Formula  Space group  Case  Method  Result  experimental value
FeCo  Pmma  -  DFT-r2SCAN  net magnetic moment 2.10 μB/atom  FeCo (CsCl type (B2), Pm-3m): saturation moment per atom = 2.35 μB (atomically ordered)
Cu5SnAs  P4/mmm  neutral copper vacancy defect (11-fold site), simulation box of 28 atoms  DFT-HSE06  density of states within about 0.4 eV of the Fermi level 0.239 states/eV per atom  -
Cu4InSb  F-43m  Pb substituting for Sb, 1 in 4  DFT-r2SCAN  substitution energy -0.05 eV  -
Mn4RuCo3  Pmmm  copper-on-cobalt substitution (site 1 of 2), on 1 of 12 sublattice sites  r2SCAN+rVV10  density of states within about 0.4 eV of the Fermi level 0.730 states/eV per atom; spin polarisation near the Fermi level 62.13 %; net spin moment of the cell 63.03 μB; largest spin moment on one atom 3.288 μB  -